According to HSE06 on r2SCAN geometries, a Ga atom (bonded to 4 O; 3.41 Å from the defect) at an O vacancy holding two H (charge 0; as two H on metals; the missing O was bonded to 2 In and 2 Zn; nearest metals In at 1.9 Å, In at 2.2 Å, Zn at 2.3 Å, Zn at 2.3 Å and Ga at 3.4 Å) in InGaZnO₄ (amorphous, low density, 5.24 g/cm³) (remark: such values missed their lab check; a learned potential made the glass) has a quadrupole coupling C_Q of ⁷¹Ga of 24.5 MHz.